DFT results

crystal; symmetry; case; method; result; observed
Mn1 O6 Pt3; Cmmm, No. 65; -; r2SCAN+U; ΔEf -1.04 eV/atom; -
CsIrSe2; R-3m; -; r2SCAN; magnetic moment 0.00 Bohr magnetons per atom; -
Eu(SCN)2 (europium(II) thiocyanate); C2/c, No. 15; -; r2SCAN; calculated band gap 0.97 eV; -
brownmillerite Ca2MnFeO5; -; -; r2SCAN+U+rVV10 fit to orders, Monte Carlo; antiferromagnetic ordering temperature T_N by total-energy mapping 319 K; Néel temperature = 407 K (brownmillerite, approximate, Gy-type order)
Hg2CdZnPo4; I-42m; -; r2SCAN+rVV10; "density 8.14 g/cm³; energy relative to competing phases 17 meV/atom; cohesive energy 1.93 eV/atom; density of states at the Fermi level 0.01 per eV per atom"; -
Ag1 Sn1 Y1; P63mc, No. 186; -; r2SCAN; magnetic moment 0.00 Bohr magnetons per atom; -
Ba1 Fe3 Mn1 O7; P21, No. 4; transition: Néel; r2SCAN+U fit to orders, Monte Carlo; antiferromagnetic ordering temperature T_N by total-energy mapping 669 K; -
Te2Br (ditellurium bromide); C2/m, No. 12; -; rev-vdW-DF2; ΔEf -0.13 eV/atom; Te2Br (phase not stated): formation enthalpy = -48.22 kJ/mol, or -0.1666 eV/atom (298.15 K, e.m.f.)
Cs2 F6 Fe1 V1; Fm-3m, No. 225; -; r2SCAN+U; ΔEf -2.89 eV/atom; -
Ag1 P1 Pt5; P4/mmm, No. 123; -; r2SCAN; ΔEf -0.22 eV/atom; -
Rh2NiSn; Fm-3m; -; PBE; magnetic moment 0.26 Bohr magnetons per atom; saturation moment per atom = 0.15 μB (L2_1 Heusler, 4.2 K, in 66 kOe field)
Mn2 P2 Th1; I4/mmm, No. 139; -; r2SCAN; "density 7.84 g/cm³; energy relative to competing phases 76 meV/atom; cohesive energy 4.79 eV/atom; density of states at the Fermi level 0.53 per eV per atom"; -
Fe6 N1; C2/m, No. 12; -; r2SCAN; "largest site-resolved magnetic moment 2.66 Bohr magnetons; saturation magnetic polarisation Js 2.42 T; absolute spin polarisation at the Fermi level 9 %; energy gain of the FM state over the most stable alternative spin configuration 74 meV per magnetic atom"; -
B1 Fe4 Y1; P6/mmm, No. 191; -; r2SCAN; magnetic moment 1.40 Bohr magnetons per atom; -
Co2 Ga3 Nb3 Ni4; P-3m1, No. 164; no spin; PBE; "shear modulus μ 38 GPa; modulus of elasticity in tension 106 GPa"; -
Mg3TeS2; Cc; -; r2SCAN+rVV10; "density 2.85 g/cm³; cohesive energy 3.76 eV/atom"; -
Be2 Gd1 Ni3; P6/mmm, No. 191; -; r2SCAN; ΔEf -0.42 eV/atom; -
Cl11 Cs7 Fe2; C2/m, No. 12; -; r2SCAN+U+rVV10; calculated band gap 2.93 eV; -
Ba1 Ce1 F6; Cmme, No. 67; -; r2SCAN+U; magnetic moment 0.00 Bohr magnetons per atom; -
CrMoO4; Cmmm; transition: Curie; r2SCAN+U fit to orders, mean field; mean-field Curie temperature from energy mapping 273 K; -
K2Mn5O10; C2/m; transition: Curie; PBE+U linear response, Monte Carlo; Curie temperature from linear response 166 K; -
Co1 Ga3 Zn1; R-3m, No. 166; -; r2SCAN; bulk elastic modulus 88 GPa; -
Fe2Ga5Ge; Pnnm; -; r2SCAN; "largest site-resolved magnetic moment 0.62 Bohr magnetons; saturation magnetic polarisation Js 0.09 T; absolute spin polarisation at the Fermi level 100 %; energy gain of the FM state over the most stable alternative spin configuration 11 meV per magnetic atom"; -
Cu2 Rb1 S2; I4/m, No. 87; -; r2SCAN; "density 4.23 g/cm³; energy relative to competing phases 73 meV/atom; cohesive energy 3.52 eV/atom; density of states at the Fermi level 0.65 per eV per atom"; -